## polar orthorhombic (Pca21) ZrO2 with Al on 12.5% of the cation sites and compensating vacancies on 3.12% of the O sites, (111) film at +2% biaxial strain, one quasi-random Zr28Al4O62 cell, lowest unconstrained path found for polarization reversal in 32 formula units
DFT (PBEsol) results
remark: not checked against measurements; the polar phase is strongly distorted
polarisation switching barrier: 56.5 meV per formula unit

## polar o-Hf₀.₇₅Zr₀.₂₅O₂ with 6.25% of the cations replaced by Si, no applied stress, one quasirandom Hf₂₃Zr₇Si₂O₆₄ supercell, single-domain homogeneous reversal, Pbcm-mediated, O crossing from one side of the cation planes to the other
DFT (PBEsol) results
remark: not checked against measurements
polarisation switching barrier: 187.2 meV per formula unit
energy difference between the reversed and initial states at fixed dopant positions: -0.6 meV per formula unit
P_s along c (ΔP/2): 80.4 μC/cm²

## wurtzite Al₀.₇₅Sc₀.₂₅N alloyed with Zn and Hf at 2.08% and 2.08% of the cation sites, respectively, σ = 0, Al₃₄Sc₁₂HfZnN₄₈ SQS (one configuration), lowest path found for P reversal of 48 f.u., no constraint on the path
DFT-LDA results
remark: not checked against measurements
polarisation switching barrier: 68.2 meV per formula unit

## wurtzite AlN with In on 4.17% of the cation sites and La on 4.17% of the cation sites, stress-free, one quasi-random Al44In2La2N48 cell, lowest unconstrained path found for polarization reversal in 48 formula units
DFT-LDA results
remark: not checked against measurements
polarisation switching barrier: 83.4 meV per formula unit

## polar orthorhombic (Pca21) Hf0.25Zr0.75O2 with Ti on 6.25% of the cation sites, stress-free, one quasi-random Zr23Hf7Ti2O64 cell, uniform polarization reversal with the polar and spacer layers swapping roles
DFT (r2SCAN) results
remark: not checked against measurements; another path to the same state is lower
polarisation switching barrier: 50.5 meV per formula unit

## wurtzite ZnO with Sn on 2.08% of the cation sites and compensating vacancies on 2.08% of the cation sites, stress-free, one quasi-random Zn46SnO48 cell, uniform polarization reversal through the layered hexagonal structure
DFT (PBEsol) results
remark: not checked against measurements
polarisation switching barrier: 91.2 meV per formula unit
energy difference between the reversed and initial states at fixed dopant positions: 0.0 meV per formula unit
P_s along c (ΔP/2): 81.2 μC/cm²

## wurtzite ZnO with Li on 8.33% of the cation sites and Sc on 8.33% of the cation sites, stress-free, one quasi-random Zn40Li4Sc4O48 cell, uniform polarization reversal through the layered hexagonal structure
r2SCAN+rVV10 results
remark: not checked against measurements
polarisation switching barrier: 48.3 meV per formula unit
energy difference between the reversed and initial states at fixed dopant positions: -1.7 meV per formula unit
P_s along c (ΔP/2): 76.9 μC/cm²

## Cd-doped wurtzite ZnO with Cd on 8.33% of cation sites, (0001) film, -1% biaxial strain, Zn₄₄Cd₄O₄₈ SQS cell, homogeneous polarization switching via the h-BN-like structure
DFT-LDA results
remark: not checked against measurements
polarisation switching barrier: 313.1 meV per formula unit
energy difference between the reversed and initial states at fixed dopant positions: 0.0 meV per formula unit
P_s along c (ΔP/2): 90.7 μC/cm²

## o-Hf₀.₅Zr₀.₅O₂ (Pca2₁, polar), (011) film, 0% biaxial strain, Hf₁₆Zr₁₆O₆₄ SQS cell, homogeneous polarization switching via the tetragonal phase
HSE06 on r2SCAN+rVV10 geometries results
remark: not checked against measurements
polarisation switching barrier: 61.0 meV per formula unit

## polar Pca2₁ phase of Hf₀.₅Zr₀.₅O₂ with 3.12 cat.% Ba and compensating vacancies on 1.56% of O sites, (001) film, -1% biaxial strain, Zr₁₆Hf₁₅BaO₆₃ SQS cell, homogeneous polarization switching via the tetragonal phase
DFT (PBEsol) results
remark: not checked against measurements
polarisation switching barrier: 61.6 meV per formula unit
energy difference between the reversed and initial states at fixed dopant positions: 48.3 meV per formula unit
P_s along c (ΔP/2): 50.6 μC/cm²

## Be-doped wurtzite ZnO with Be on 25% of cation sites, film orientation (0001), +3% biaxial strain, single quasi-random Zn₃₆Be₁₂O₄₈ supercell, lowest unconstrained path located for switching 48 formula units
DFT (r2SCAN) results
remark: not checked against measurements
polarisation switching barrier: 40.1 meV per formula unit